Calculated properties

La$_2$PdTe in R-3m, no. 166; r²SCAN; formation energy -1.27 eV per atom